First-principles data

## K2Hg5Cl12 [F-43m, No. 216]
r²SCAN+rVV10 results
mean atomic volume: 33.7 Å^3/atom